{"formula": "monoclinic HfO2", "case": "complex formed by substitutional nitrogen on the oxygen site and substitutional magnesium on the hafnium site (NO–MgHf), charge 0, at a 3-fold site of O, C1 symmetry, atom: the defect's N, with 1 O, 2 Hf and 1 Mg as neighbours", "xc": "r²SCAN", "largest eigenvalue of the on-site force-constant matrix (all other atoms held fixed) [eV/Å²]": 32.3, "middle eigenvalue of the on-site force-constant matrix with all other atoms held fixed [eV/Å²]": 17.4, "minimum principal value of the onsite force-constant tensor Φii (all other atoms clamped) [eV/Å²]": 7.89}